First-principles data

Calculations on RbScF$_{4}$ (P4/mbm) (on the lattice of RbAlF4) with PBE0 yield a theoretical energy band gap of 9.71 eV.